Calculated properties

compound, symmetry, system, theory, result
monoclinic Al7Cu4NiRh2, C2/m, -, HISS, DOS near EF (about ±0.4 eV) 0.201 states/eV per atom
tetragonal Fe6IrPtTi8, I4/mmm, "-3% biaxial strain in the (110) plane, other dimensions held", HSE12s, DOS near EF (about ±0.4 eV) 0.364 states/eV per atom
triclinic AgCu3Pb2Te6, P1, +1.5% uniaxial strain along [001], DFT (PBEsol), DOS near EF (about ±0.4 eV) 0.530 states/eV per atom; energy relative to the unstrained structure 0.815 meV per atom; uniaxial normal stress (compression negative) 0.537 GPa
Ti4MoGa, P4/mcc, -, r2SCAN meta-GGA, DOS near EF (about ±0.4 eV) 1.168 states/eV per atom; isotropic shear modulus μ (Hill approximation) 35.59 GPa; isotropic Young's modulus in the Voigt–Reuss–Hill (VRH) scheme 97.84 GPa; elastic stiffness constant C11 162.7 GPa; elastic stiffness constant C12 128.2 GPa; elastic stiffness constant C13 94.75 GPa